Within PBE+D3(BJ), In2GaP2As(010) surface in No. 44 (8.3 Å film) is found to have a VBM depth below vacuum of 5.0 eV.

Within PBEsol, zircon-type yttrium orthovanadate(110) surface (5.0 Å film) is found to have a VBM depth below vacuum of 7.6 eV.

Within HSE06@PBE, a two-dimensional structure of WMoS2Se2 in No. 8 (2 layers) (remark: doubtful) is found to have a VBM depth below vacuum of 4.9 eV.

Within PBE, the (100) surface of Cd2ZnSe3 in I-4m2 (6.4 Å film) is found to have a VBM depth below vacuum of 5.6 eV.

Within LDA, Ge5Si2C(11-20) surface in No. 156 (9.4 Å film) is found to have a VBM depth below vacuum of 4.8 eV.

Within LDA, Sc3GaN4(100) surface in No. 139 (4.5 Å film) is found to have a VBM depth below vacuum of 4.2 eV.

The neutral S_Se defect in a sheet of HfSSe (under +2.4% of biaxial strain in its plane, 36-atom cell) was studied in HSE03 (remark: doubtful), where its VBM depth below vacuum equals 6.5 eV.

The (100) surface of ZnO in P42/mnm (11.0 Å film) was studied in PBEsol, where its VBM depth below vacuum equals 5.7 eV. When ZnO (P63mc) is measured, the ionisation energy is 7.82 eV (photoemission threshold).

A sheet of AuBr was studied in PBEsol, where its VBM depth below vacuum equals 5.2 eV.

Within HSE06, a sheet of Bi5SbSe9 is found to have a VBM depth below vacuum of 6.1 eV.

rh-indium oxide(10-11) surface (6.9 Å film) was studied in PBE, where its VBM depth below vacuum equals 7.8 eV. When In2O3 (Ia-3) is measured, the ionisation energy is 8.15 eV.

Within HSE06@PBE, anatase hafnium oxide(001) surface in No. 141 (7.8 Å film) is found to have a VBM depth below vacuum of 7.2 eV.